First-principles data

PBE+D3(BJ) predicts that a 2D form of monoclinic Mo₂S₃Te (Cm, No. 8) (2 monolayers) has an effective mass of electrons of 0.64 m_e.
PBE0@PBE gives the (111) vacancy-ordered double perovskite SnRb₂Br₆ surface (12.3 Å slab) a calculated band gap of 3.33 eV.
DFT (PBE) predicts that a neutral Si vacancy (site 3 of 7) in rhombohedral GeSi₇ (R3m, No. 160) (32-atom supercell, Si-rich conditions) (remark: doubtful: it includes the strain energy of another functional's geometry) has an E_form of 2.20 eV.
DFT (LDA) predicts that hexagonal SnSSe (P6₃mc, No. 186) has a cell volume per atom of 22.9 Å3/atom.
SevenNet-0 (machine-learned potential) predicts that Al2ZrO5 (Cmcm) has a Γ-point frequency of the computational cell's topmost phonon branch of 824.3 cm⁻¹.
DFT (r2SCAN) predicts that a neutral Si antisite on the W site in orthorhombic WTaSi₄ (Cmmm, No. 65) (36-atom supercell, elemental reference states) has an E_form of 4.25 eV.
hybrid DFT (HSE06) predicts that the (110) rock-salt YN surface (6.9 Å slab) has a valence band maximum below the vacuum level of 3.38 eV.
DFT (PBEsol) gives the (010) monoclinic NiCoGeSi surface (P2₁/m, No. 11) (8.1 Å slab) an electronic density of states near the Fermi level (within about 0.2 eV) of 0.577 states/eV per atom.
DFT (PBE) predicts that cubic NbTa₃C₄ (Pm3̄m, No. 221) has a lattice constant a of 4.476 Å.
DFT (r2SCAN) predicts that the (010) orthorhombic Pb₅S₃Se₂ surface (Immm, No. 71) (6.1 Å slab) has an avg. NN distance rNN of 2.715 Å, a geometric slab thickness excluding atomic radii of 3.046 Å and a minimum nearest-neighbour distance of 2.663 Å.
DFT (LDA) predicts that a sheet of TaReS4 (Pm) (2 layers) (remark: doubtful) has a CBM depth below vacuum of 4.48 eV.
WC gives the (112̄0) trigonal AlInPAs surface (P3m1, No. 156) (6.1 Å slab) a valence band maximum below the vacuum level of 5.43 eV.
hybrid DFT (HSE06) predicts that monoclinic TiZrSeS₅ (Pm, No. 6) has a calculated band gap of 1.42 eV.
hybrid DFT (HSE06) gives the (010) orthorhombic Al₂InP₃ surface (Imm2, No. 44) (11.9 Å slab) a calculated band gap of 1.76 eV.
DFT (PBEsol) gives the (112̄0) hexagonal CuCo surface (P6̄m2, No. 187) (6.1 Å slab) a surface formation energy of 2.35 J m⁻².
hybrid DFT (HSE06) gives Cu2InGaO4 (P-3m1) a calculated maximum bandgap in the neighbourhood of the Fermi energy of 1.930 eV and a calculated HOMO-LUMO gap of 1.930 eV.
PET-MAD-S 1.6 (machine-learned potential) gives Pb substituting for Ti (site 2 of 2) in HfTi3N4 (R-3m) (1 in 12) a substitutional energy of 8.64 eV.
DFT (PBE) gives the (110) orthorhombic FeNaF₃ surface (Cmcm, No. 63) (6.0 Å slab) a magnetization M of 0.80 Bohr magnetons per atom.
DFT (PBEsol) predicts that orthorhombic KRb₂AsCl₃F₃ (Fmm2, No. 42) (remark: doubtful: the cell and its end members may not have kept one structure) has a mixing energy relative to Rb₂KAsF₆ and Rb₂KAsCl₆ in the Fm3̄m structure of 2.064 meV per atom.
GLLB-SC predicts that hexagonal BN (P6̄m2, No. 187) (remark: doubtful) has a hole effective mass mh* harmonically averaged over directions of 1.636 m_e.
DFT (PBE) gives hexagonal Co₆WTa (P6̄m2, No. 187) an electronic density of states near the Fermi level (within about 0.4 eV) of 0.903 states/eV per atom.
hybrid DFT (HSE06) gives monoclinic ScBi₂SbS₃Te₃ (Cm, No. 8) (remark: doubtful: it includes the strain energy of another functional's geometry) a mixing energy relative to Bi₂Sb₂S₃Te₃ and Bi₂Sc₂S₃Te₃ in the Cm structure of -24.49 meV per atom.
HSE06@PBE gives the (101̄0) wurtzite AlN surface (P6₃mc, No. 186) (5.4 Å slab) a calculated direct band gap of 3.861 eV. Measurements on bulk AlN (wurtzite, P63mc) find a band gap of 6.2 eV (298 K).
PBE+rVV10L gives orthorhombic Al₆WNb (Cmmm, No. 65) (remark: doubtful) an electronic density of states near the Fermi level (within about 0.4 eV) of 0.344 states/eV per atom.